amorphous Al2O3 with 7.2 OH per nm², reaction phenol → OPh* + H* (by O-H scission), 1.11 nm² cell, gas at 10 Pa by transition-state theory on rev-vdW-DF2//r2SCAN+rVV10 (remark: this method missed its lab check on sticking probabilities; a lower path may exist; includes a surface proton's move; one patch of a glass that a learned potential made; the product can fall back, so it assumes a further step that takes 1 s; the slab has a lower form; with estimated vibrations) → base-10 logarithm of the per-site net rate in s⁻¹ at 150 °C, assuming no competing reactions -1.5, base-10 logarithm of the per-site net rate in s⁻¹ at 250 °C, assuming no competing reactions -3.9, base-10 logarithm of the per-site net rate in s⁻¹ at 350 °C, assuming no competing reactions -5.6, base-10 logarithm of the per-site net rate in s⁻¹ at 450 °C, assuming no competing reactions -6.8
amorphous SiO2 with 4.1 OH per nm², reaction O-H* + Ru(dmbd)(CO)3 → O-Ru(CO)3(dmbd·H)* (Ru(dmbd)(CO)3 = tricarbonyl(2,3-dimethylbutadiene)ruthenium) at a full inhibitor layer of (dimethylamino)trimethylsilane (bound by SiMe3(NMe2) + H* → SiC3H9* + C2H7N; 2.8 per nm²), less one molecule per cell,, 1.45 nm² cell, gas at 10 Pa by transition-state theory on rev-vdW-DF2//r2SCAN+rVV10 (remark: not checked against measurements; one patch of a glass that a learned potential made; the product can fall back, so it assumes a further step that takes 1 s; the slab has a lower form; with estimated vibrations) → base-10 logarithm of the per-site net rate in s⁻¹ at 150 °C, assuming no competing reactions -23.9, base-10 logarithm of the per-site net rate in s⁻¹ at 250 °C, assuming no competing reactions -22.1, base-10 logarithm of the per-site net rate in s⁻¹ at 350 °C, assuming no competing reactions -21.2
amorphous Si3N4 with 4.3 NH2 and 4.3 NH per 100 Å² of surface, reaction N-H* + MoO2Cl2 → N-MoO2Cl* + HCl at a full inhibitor layer of dichlorodimethylsilane (bound by SiMe2Cl2 + H* → SiC2H6Cl* + HCl; 2.6 per nm²), 1.16 nm² cell, gas at 10 Pa by transition-state theory on optB88-vdW//r2SCAN+rVV10 (remark: not checked against measurements; its edge-sharing tetrahedra may be unusually reactive; one patch of a glass that a learned potential made; the slab has a lower form; with estimated vibrations) → base-10 logarithm of the per-site net rate in s⁻¹ at 250 °C, assuming no competing reactions -6.2, base-10 logarithm of the per-site net rate in s⁻¹ at 400 °C, assuming no competing reactions -5.2, base-10 logarithm of the per-site net rate in s⁻¹ at 550 °C, assuming no competing reactions -4.5
clean Ru(0001), reaction SiH2(NEt2)2 → SiH(NEt2)2* + H* (SiH2(NEt2)2 = bis(diethylamino)silane) at a full inhibitor layer of (dimethylamino)trimethylsilane (bound by SiMe3(NMe2) → SiC5H14N* + ½ H2; 1.9 per nm²), 1.57 nm² cell, gas at 10 Pa by transition-state theory on r2SCAN+rVV10 (remark: not checked against measurements; from a constrained structure, not a true saddle; the inhibitors move aside, over an unknown barrier; the rate leaves out the wait in a deeper state, so may be far too fast; the top may be a constrained point on the way into the layer; with estimated vibrations) → base-10 logarithm of the per-site net rate in s⁻¹ at 150 °C, assuming no competing reactions -5.2, base-10 logarithm of the per-site net rate in s⁻¹ at 250 °C, assuming no competing reactions -4.8, base-10 logarithm of the per-site net rate in s⁻¹ at 350 °C, assuming no competing reactions -4.4
amorphous HfO2 surface bearing 6.7 OH groups per nm², reaction O-[C3H9Si]* + Hf(MeCp)2Me2 → O-Hf(MeCp)2Me* + [C3H9Si]Me (Hf(MeCp)2Me2 = dimethylbis(methylcyclopentadienyl)hafnium) at a full inhibitor layer of (dimethylamino)trimethylsilane (bound by SiMe3(NMe2) + H* → SiC3H9* + C2H7N; 2.5 per nm²), 1.19 nm² cell, gas at 10 Pa by transition-state theory on ωB97M-V//r2SCAN+rVV10 (remark: not checked against measurements; from a constrained structure, not a true saddle; one patch of a glass that a learned potential made; the final products' energy is unknown; with estimated vibrations) → base-10 logarithm of the per-site net rate in s⁻¹ at 150 °C, assuming no competing reactions -36.9, base-10 logarithm of the per-site net rate in s⁻¹ at 250 °C, assuming no competing reactions -30.5, base-10 logarithm of the per-site net rate in s⁻¹ at 350 °C, assuming no competing reactions -26.1